{"formula": "alpha-Al2O3", "case": "Si atom occupying an Al lattice site complexed with a Zn atom occupying an Al lattice site, in the q = 0 charge state", "xc": "r²SCAN", "remark": "such values missed their lab check", "mean initial-state O 1s binding energy shift of 3 atoms at 1.5 Å from the defect centre, relative to the pristine crystal [eV]": 0.09, "mean initial-state O 1s binding energy shift of 3 atoms at 2.7 Å from the defect centre, relative to the pristine crystal [eV]": -0.24, "mean initial-state O 1s binding energy shift of 3 atoms at 2.8 Å from the defect centre, relative to the pristine crystal [eV]": 0.39, "mean initial-state O 1s binding energy shift of 2 atoms at 4.6 Å from the defect centre, relative to the pristine crystal [eV]": -0.21}
{"formula": "reaction Ru(cod)(CO)3* → Ru(cyclo[CCH2CH2CHCHCH2CH2CH])(CO)3* + H* on Ru(0001) precovered with 7.5 O per nm²", "case": "1.59 nm² cell, cod: 1,5-cyclooctadiene", "xc": "RPBE//rev-vdW-DF2", "energy of the activated complex relative to the reactant in the gas phase [eV]": 0.91, "transition-state energy relative to that on the clean surface, both referenced to the gas phase [eV]": 1.57}
{"formula": "β-Si3N4(0001) with 6.0 NH2 and 6.0 NH per nm², after adding 2.7 HCl per nm²", "case": "one impact of a neutral 25 eV Ar atom, incident along the normal, aimed at a point 0.1 Å from the highest Si atom, on a line that passes 1.66 Å from H 4.3 Å above the top and 1.73 Å from N 3.3 Å above the top, slab at 0 K", "xc": "r²SCAN molecular dynamics", "remark": "not checked against measurements; one trajectory, not a mean", "angle of reflection θr of Ar relative to the normal [deg]": 9, "scattering angle of reflected Ar relative to the incident direction [deg]": 171}
{"formula": "H2O2 adsorbed on Ir(111) precovered with 9.7 O per nm²", "case": "1.03 nm² cell", "xc": "rev-vdW-DF2", "remark": "this method missed its lab check on clean surfaces; the layer rearranges into a higher form than its reference, and a lower one may exist; the search may have missed a lower arrangement of the layer", "adsorption energy ΔE_ads (exothermic negative) [eV]": -0.36, "ΔΔE_ads vs. clean surface (positive = weaker binding) [eV]": 0.30}
{"formula": "diamond cubic Si", "sg": "#227", "case": "Zn at a substitutional site complexed with interstitial Cr, charge +1, spin 3/2, about C3v symmetry, nucleus: Si with 4 Si at 2.34 to 2.35 Å, 4.9 Å from the atom with the most spin, mean of 3 alike", "xc": "DD-PBE0 on HSE06 geometries", "remark": "may be spin-contaminated; the isotropic part lacks core polarization", "²⁹Si isotropic hf coupling (Axx + Ayy + Azz)/3 [MHz]": -7.08, "b(²⁹Si) (A∥ = a + 2b) [MHz]": -0.39}
{"formula": "bulk diffusion of As in Rh", "xc": "r²SCAN", "remark": "this method missed its lab check", "energy difference between substitutional As and the most stable state of As there [eV]": 0.00, "energy difference between the substitutional As–vacancy pair on Rh sites and the most stable state of As there [eV]": 1.42}
{"formula": "the aqueous cleavage of the In-O bond of InCl2(H2O)-OIn(OH)2(H2O) (a cluster model of In2O3) by OH⁻", "case": "3 further explicit waters, etchant at 1 mol/L, hydrolysis", "xc": "ωB97M-V/SMD//B3LYP-D4", "remark": "this method missed its lab check; the metal has fewer neighbors than in many solids, so may react far more easily than its film; the metal may hold too few waters; ωB97M-V's barriers on metals are below measured ones; forms with a further bridge, which can be much lower, were left out", "electronic part (gas phase) of the Gibbs activation barrier at 25 °C [kJ mol⁻¹]": 43.3, "implicit-solvent correction to the activation free energy at 25 °C [kJ mol⁻¹]": -8.3, "ΔZPE‡ at 25 °C [kJ mol⁻¹]": -4.8, "thermal contribution to the activation enthalpy (excluding zero-point energy) at 25 °C [kJ mol⁻¹]": 0.0, "entropic contribution (−TΔS‡) to the Gibbs free energy of activation at 25 °C [kJ mol⁻¹]": -1.4}
{"formula": "α-cristobalite SiO2(101) with a single-silanol density of 4.9 nm⁻²", "case": "reaction O-AlMe(OiPr)* + NH2 → O-Al(OiPr)(CH2)* + NH3 (hydrogen abstraction by a radical; following O-H* + AlMe2(OiPr) → O-AlMe(OiPr)* + CH4; the grafted Al is bonded to one O and one OH of the surface), computational cell spanning 1.63 nm^2", "xc": "rev-vdW-DF2//r²SCAN+rVV10", "remark": "not checked against measurements", "reactant Ead (negative for exothermic adsorption) [eV]": -0.77}
{"formula": "bare AlN(10-10)", "case": "surface N atom (bonded to 3 Al, and to C of the adsorbate; 0.1 Å above the adsorbate-free surface's top heavy atom) beside reacted Sn(NMe2)4 (split into C4H12N2Sn (on Al and N), C2H6N (on Al and N) and C2H6N (on Al)), coverage 0.59 per nm²", "xc": "r²SCAN on r²SCAN+rVV10 geometries", "remark": "other products may be lower", "net Bader charge of the nitrogen atom in the ground state [e]": -1.93, "Bader charge on N in the core-hole state, including the charge of the hole [e]": -1.54}
{"formula": "gaseous Cr(CO)4(PMe3)", "case": "name: tetracarbonyl(trimethylphosphine)chromium", "xc": "ωB97X-D3(BJ)", "Hirshfeld charge on Cr [e]": 0.21, "lowest CO ligand charge (Hirshfeld) [e]": -0.16, "most positive carbonyl ligand charge (Hirshfeld) [e]": -0.09, "Hirshfeld charge on the PMe3 ligand [e]": 0.25}
{"formula": "cation–anion codoped Pca2₁ ZrO2 (La on 6.25% of cation sites, H on 3.12% of anion sites)", "case": "no applied stress, one quasirandom Zr30La2O62H2 supercell, single-domain homogeneous reversal by way of the T phase (P4_2/nmc)", "xc": "DFT-LDA", "remark": "not checked against measurements", "polarization reversal barrier [meV per formula unit]": 46.9, "energy difference between the reversed and initial states at fixed dopant positions [meV per formula unit]": 34.8, "spontaneous polarization Ps (half the switched charge along c) [μC/cm2]": 49.4}
{"formula": "ferroelectric orthorhombic (Pca2_1) HfO2(001) sandwiched between short-circuited Co-terminated CoSi2(001) electrodes", "case": "idealized single-domain stack with sharp interfaces, film of 8 cation planes, its in-plane lattice imposed on CoSi2 (CaF2 prototype), polarization taken as the change from cubic fluorite", "xc": "LDA on r²SCAN+rVV10 geometries", "remark": "the same calculation in r2SCAN+rVV10 missed its lab check; the electrode is strained by up to 5.6%; includes any change in the interface's bonding", "change in electron Schottky barrier height on polarization reversal (P away from minus toward the electrode) [eV]": -1.50}
{"formula": "iridium oxide IrO2", "sg": "#136", "case": "vacancy-assisted Sb migration, Ir-site species + V_Ir pair, chemical-potential range cut off by elemental precipitation or spontaneous vacancies, stability against other compounds not imposed", "xc": "RPBE on r²SCAN geometries", "remark": "the same calculation in r2SCAN missed its lab check; a structure wasn't relaxed in its final electronic state; diffusion in real samples may be far faster", "diffusion activation energy at the equilibrium vacancy concentration under Ir-rich conditions [eV]": 6.17, "diffusion activation energy at the equilibrium vacancy concentration under O-rich conditions [eV]": 4.34}
{"formula": "2H-WS2", "sg": "P63/mmc", "case": "N on S's site next to Ta on W's site, 2H polytype, at the measured lattice, charge 0", "xc": "r²SCAN", "remark": "such values missed their lab check, which had only other elements", "mean initial-state W 4f binding energy shift of 2 atoms at 2.4 Å from the defect centre, relative to the pristine crystal [eV]": -0.12, "S 2p EB(defective) − EB(pristine) in the initial-state picture for an atom 2.4 Å from the defect centre [eV]": -0.56, "mean initial-state S 2p binding energy shift of 2 atoms at 2.7 Å from the defect centre, relative to the pristine crystal [eV]": -0.35, "mean initial-state S 2p binding energy shift of 2 atoms at 3.2 Å from the defect centre, relative to the pristine crystal [eV]": -0.39, "mean initial-state W 4f binding energy shift of 2 atoms at 3.4 Å from the defect centre, relative to the pristine crystal [eV]": -0.15, "mean initial-state S 2p binding energy shift of 2 atoms at 3.4 Å from the defect centre, relative to the pristine crystal [eV]": -0.15}
{"formula": "Al on Hf's site near the interface of monoclinic HfO2(001) on amorphous SiO2", "case": "0.6 Å into monoclinic HfO2 from interface 2, site bonded to 7 O", "xc": "HSE", "remark": "one site in one model; involves a charge at which the stack's own anions bond to each other; this method missed its lab check", "CTL (+1/0) relative to the m-HfO2 VBM [eV]": 1.02, "(+1/0) charge transition level below the CBM of monoclinic HfO2 [eV]": 4.66, "defect level (+1/0) above EV of a-SiO2 [eV]": 1.63, "energy from the +1/0 transition level up to the amorphous SiO2 CBM [eV]": 5.84}
{"formula": "cadmium selenide CdSe", "sg": "#186", "case": "wurtzite, uniaxial tension along [10-10], all other stress components relaxed", "xc": "r²SCAN", "volume change at 22.5% tensile strain [%]": 11.4}